When ordered YNaSTe0.5Se0.5 in Amm2, orthorhombic is calculated with MACE-MPA-0 (machine-learned potential), the shear modulus (Hill average) is 29.49 GPa, the Young's modulus (Hill average) is 73.69 GPa, the highest zone-centre vibration of the computed cell is 284.6 cm⁻¹, the energy of mixing from YNaSSe and YNaSTe in the Cmmm structure is 2.490 meV/atom, the Poisson's ratio (Hill average) is 0.249 and the longitudinal speed of sound in a polycrystal is 4.683 km/s.
We ran r²SCAN+D3(BJ) on SnTi2AsTe2 in P-4m2, tetragonal and found that its density of states within about 0.2 eV of the Fermi level is 0.425 states/eV per atom.
We ran r²SCAN+SOC on Al5Ir3 in P2/m, monoclinic and found that its energy of formation is -0.57 eV/atom.
We ran DFT (r2SCAN) on In8TaHf3 in I4/mmm, tetragonal and found that its calculated band gap is 0.00 eV.
We ran r²SCAN+SOC on Ta4AlW5 in P4/mmm and found that its density of states within about 0.2 eV of the Fermi level is 0.659 states/eV per atom.
When IrMn in Pmma, orthorhombic is calculated with optPBE-vdW, the density of states within about 0.4 eV of the Fermi level is 0.889 states/eV per atom and the largest spin moment on one atom is 2.037 μB.
When zinc-blende MgSe in F-43m (-0.75% biaxial strain in the (110) plane) is calculated with hybrid DFT (HSE06), the calculated band gap is 3.65 eV. In experiments on unstrained MgSe (zinc blende, F-43m), the band gap is 4.05 eV (300 K).
When Zr2HfCa3Sb6 in Cm, monoclinic is calculated with DFT (r2SCAN), the density is 5.856 g/cm³, the mean distance to the nearest neighbour is 2.986 Å, the lattice constant a is 7.301 Å, the lattice constant b is 12.64 Å, the lattice constant c is 7.834 Å and the β of the conventional cell is 108.1 °.